First-principles data

r²SCAN ΔSCF on r²SCAN+rVV10 geometries predicts that a Hf atom (in C4H13HfN2O; bonded to 2 N and O, and to 3 O of the surface) of the adsorbed product of the step O-Hf(NMe2)3* + H2O → O-Hf(NMe2)2(OH)* + HNMe2 (earlier: Hf(NMe2)4 binds at O-H and loses NMe2 as HNMe2) on hydroxylated monoclinic HfO2(001), with 7.6 bridging OH per nm² (coverage 0.95 per nm²) (remark: not checked against measurements; the product may have lower forms; less sure for a transition metal in a compound) has a Hf 4f7/2 binding energy shift relative to Hf bonded to 4 N in gas-phase Hf(NMe2)4 of 0.59 eV, an initial-state effect on the Hf 4f7/2 BE shift, referenced to Hf with 4 N neighbours in gas-phase tetrakis(dimethylamido)hafnium of 1.37 eV and a Hf 4f7/2 final-state shift ΔE_fs, referenced to Hf bonded to 4 N in the free Hf(NMe2)4 molecule of -0.78 eV.